formula, space group, system, functional, remark, result
SiO2-covered Si(001), -, "O atom (bonded to 2 Si at 1.60 to 1.66 Å with an angle of 136°; 3.4 Å from the defect's centre; 0.6 Å into the Si from the interface) at a Si dangling bond (backed by three Si, a model of the Pb1 centre) with As in place of the Si (charge 0; 0.5 Å into the Si from the interface) in a stack", HSE06 ΔSCF, atoms' shifts narrowly missed their lab check; one small model of the interface; includes this model's interface dipole, oxygen 1s binding energy minus its average over the interior of the amorphous SiO2 lacking the defect -1.48 eV
Al2O3 on GaN(0001), -, O atom (bonded to 3 Al at 1.79 to 1.85 Å; 2.5 Å from the defect's centre; 1.0 Å into the amorphous Al2O3 from the interface at the N face (000-1) of GaN) at an N vacancy (charge +3; 0.9 Å into the GaN from the interface at the N face (000-1) of GaN) in a stack, PBEsol ΔSCF on HSE06 geometries, atoms' shifts narrowly missed their lab check; one small model of the interface; the glass has partly ordered, "O 1s core-level shift relative to the same atom in the defect-free structure 1.52 eV; initial-state O 1s binding energy shift relative to the same atom in the defect-free structure 1.58 eV; O 1s chemical shift due to final-state effects, relative to the same atom in the defect-free system -0.06 eV"
amorphous Al2O3 on amorphous InGa3Zn2O8, -, O atom (bonded to 3 Al at 1.78 to 1.81 Å; 2.6 Å from the defect's centre; 5.3 Å into the amorphous Al2O3 from the other interface) at an O vacancy with added N (charge -1; 5.4 Å into the amorphous Al2O3 from the interface) in a stack, r2SCAN ΔSCF on HSE06 geometries, atoms' shifts narrowly missed their lab check; one small model of the interface; includes a wider rearrangement of the stack, oxygen 1s binding energy minus its average over the interior of the amorphous Al2O3 lacking the defect -0.40 eV
bare (100)-oriented copper surface, -, "O atom (bonded to Mo, and to 2 Cu of the surface) of intact adsorbed MoO2Cl2, adsorbed at a surface density of 0.99 × 10¹⁴ per cm²", PBEsol ΔSCF on r2SCAN+rVV10 geometries, "not checked against measurements; at best metastable, as a reacted form is lower", "BE(O 1s) + Φ(adsorbate-free surface) − BE(O 1s, O bonded to Mo in MoO2Cl2 gas) -3.04 eV"
"In-Ga-Zn oxide (amorphous, 3:2:1 metal atomic ratio)", -, "O atom (neighbours Ga at 1.83 Å (which has 4 O), Zn at 1.92 Å (4 O), In at 2.12 Å (5 O); 2.49 Å from the defect) at an O vacancy with one H 2.4 Å away (charge -1; as H on metal; the missing O was bonded to 1 In, 1 Ga and 2 Zn; the metals nearest to the vacant site are In at 1.7 Å, In at 1.9 Å, Ga at 2.5 Å, In at 2.5 Å and In at 3.4 Å)", LAK ΔSCF on r2SCAN geometries, "not checked against measurements; a learned potential made the glass; it may ionize in a larger cell; metals trap two of the electrons, and in HSE06 such forms are almost never as stable as charge +1; without the cell's charged background, about 0.2 eV higher per unit of positive charge", ΔEB(O 1s) with respect to the pristine-film O average -0.56 eV
amorphous In-Ga mixed oxide with a molar In-to-Ga ratio of 1:2, -, "O atom (of a hydroxyl; neighbours Ga at 1.86 Å (which has 5 O), In at 2.28 Å (5 O); H at 0.973 Å; 0.97 Å from the defect) at interstitial H (charge +1; as a hydroxyl; nearest metals Ga at 2.5 Å, In at 2.9 Å, In at 2.9 Å, Ga at 3.0 Å and Ga at 3.2 Å)", HSE06 ΔSCF on r2SCAN geometries, "a learned potential made the glass; the structure isn't a minimum in HSE06; without the cell's charged background, about 0.2 eV higher per unit of positive charge", ΔEB(O 1s) with respect to the pristine-film O average 1.41 eV
"In-Ga-Zn oxide (amorphous, 10:1:1 metal atomic ratio)", -, "O atom (neighbours Ga at 1.86 Å (which has 4 O), In at 2.18 Å (5 O), In at 2.41 Å (5 O), In at 2.42 Å (6 O); 2.45 Å from the defect) at interstitial H (charge -1; as H on metal; nearest metals In at 1.9 Å, In at 2.1 Å, Ga at 2.3 Å, Ga at 2.6 Å and In at 2.8 Å)", r2SCAN ΔSCF, "not checked against measurements; a learned potential made the glass; usually not the lowest form at this charge; without the cell's charged background, about 0.2 eV higher per unit of positive charge", ΔEB(O 1s) with respect to the pristine-film O average 0.35 eV
uncovered (111) face of In2O3 in its bixbyite form, -, "O atom (bonded to C, and to 2 In of the surface) of intact adsorbed HCOOH, adsorbed at a surface density of 0.56 × 10¹⁴ per cm²", PBEsol ΔSCF on r2SCAN+rVV10 geometries, "not checked against measurements; at best metastable, as a reacted form is lower; a bond of the surface opens", chemical shift ΔEb of the oxygen 1s binding energy relative to oxygen bonded to carbon in HCOOH vapour -2.95 eV
(0001)-oriented β-Si3N4 with surface concentrations of 6.0 × 10¹⁴ OH/cm² and 6.0 × 10¹⁴ NH/cm², -, "O atom (bonded to N and Si of the surface; accepting an H bond from O) of adsorbed atomic O, adsorbed at a surface density of 0.67 × 10¹⁴ per cm²", PBEsol ΔSCF on r2SCAN+rVV10 geometries, "not checked against measurements; the surface is metastable, as it has a lower form; a bond of the surface opens; less sure, as electrons probably drifted into a level that the hole pulls down", O 1s CLS relative to O coordinated to 2 H in an isolated H2O molecule -1.33 eV
hexagonal La2O3(0001) hydroxylated to 10.0 OH groups/nm², -, "surface O atom (bonded to 5 La; 3.2 Å below the adsorbate-free surface's top heavy atom) beside the adsorbed product of the step O-H* + O-Hf(C5H5)(NMe2)2* → (O)2Hf(C5H5)(NMe2)* + HNMe2 (earlier: HfCp(NMe2)3 binds at O-H and loses NMe2 as HNMe2), adsorbed at a surface density of 0.83 × 10¹⁴ per cm²", r2SCAN ΔSCF on r2SCAN+rVV10 geometries, "its lab check passed, but had no case like this; one of several forms of this termination; the surface is metastable, as it has a lower form; the substrate's O line converged slowly; the product may have lower forms; a little less sure, as it converged slowly", ΔBE(O 1s) vs. the substrate peak -0.36 eV; final-state contribution to the O 1s core-level shift relative to the substrate peak -0.15 eV
alpha-aluminum oxide, R-3c, "(La_Al + O_i) complex, charge 0, atom: O with 1 O at 1.44 Å, 2 Al at 1.83 to 1.97 Å and 1 La at 2.51 Å, bonded to the defect's own O", PBEsol ΔSCF on r2SCAN geometries, such values missed their lab check, O 1s core-level shift (CLS) referenced to the ideal bulk crystal 1.45 eV
amorphous SiO2 on amorphous InGaZnO4, -, O atom (bonded to 1 Zn at 1.98 Å and 2 In at 2.01 to 2.03 Å; 3.0 Å from the defect's centre; 1.0 Å into the amorphous InGaZnO4 from the interface) at an O vacancy (charge 0; 2.2 Å into the amorphous InGaZnO4 from the interface) in a stack, PBEsol ΔSCF on HSE06 geometries, atoms' shifts narrowly missed their lab check; one small model of the interface, "oxygen 1s binding energy minus its average over the interior of the amorphous InGaZnO4 lacking the defect -0.08 eV; initial-state O 1s CLS vs. the mean line of the defect-free a-InGaZnO4 interior -0.18 eV; O 1s CLS, screening part (ref. mean line inside defect-free a-InGaZnO4) 0.10 eV"
SiO2/Si0.75Ge0.25(110) system with the in-plane lattice parameter fixed to that of Si, -, "O atom (bonded to 2 Si at 1.61 Å with an angle of 140°; 3.8 Å from the defect's centre; 3.5 Å into the amorphous SiO2 from the interface) at a Si dangling bond (backed by three Si, a centre of the Pb family) with added F (charge 0; 0.3 Å into the Si0.75Ge0.25 from the interface) in a stack", PBEsol ΔSCF on HSE06 geometries, atoms' shifts narrowly missed their lab check; one small model of the interface, "oxygen 1s binding energy minus its average over the interior of the amorphous SiO2 lacking the defect -0.22 eV; initial-state O 1s CLS vs. the mean line of the defect-free a-SiO2 interior -0.25 eV; O 1s CLS, screening part (ref. mean line inside defect-free a-SiO2) 0.03 eV"
amorphous In-Ga mixed oxide with a molar In-to-Ga ratio of 1:5, -, "O atom (neighbours Ga at 1.89 Å (which has 5 O), Ga at 1.95 Å (6 O), Ga at 2.02 Å (5 O)), non-defective cell, melt-quench realization 8", r2SCAN ΔSCF, not checked against measurements; a learned potential made the glass, ΔEB(O 1s) with respect to the pristine-film O average -0.31 eV
a-HfO2/a-Al2O3 stack, -, O atom (bonded to 1 Al at 1.74 Å and 2 Hf at 2.09 to 2.32 Å; 2.6 Å from the defect's centre; 1.0 Å into the amorphous HfO2 from the interface) at an O vacancy with added H (charge -1; 0.3 Å into the amorphous HfO2 from the interface) in a stack, HSE06 ΔSCF, atoms' shifts narrowly missed their lab check; one small model of the interface; includes a wider rearrangement of the stack, oxygen 1s binding energy minus its average over the interior of the amorphous HfO2 lacking the defect 0.15 eV
clean monoclinic ZrO2(-111) surface, -, "O atom (bonded to H and C, and to Zr of the surface; donating an H bond to O) of intact adsorbed CF3COOH, adsorbed at a surface density of 0.75 × 10¹⁴ per cm²", HSE06 ΔSCF on r2SCAN+rVV10 geometries, "not checked against measurements; at best metastable, as a reacted form is lower; a bond of the surface opens", O 1s CLS vs. gaseous CF3COOH (O site bonded to H and C) -3.41 eV